BBiCaS4 [No. 12] by HSE06 -> computed bandgap 2.76 eV
Ta-Nb-Pt compound Ta2Nb2Pt [No. 8], +2.4% [010] uniaxial strain by r²SCAN -> DOS near EF (about ±0.2 eV) 0.759 states/eV per atom, strain energy 5.083 meV/atom, uniaxial normal stress (compression negative) 3.817 GPa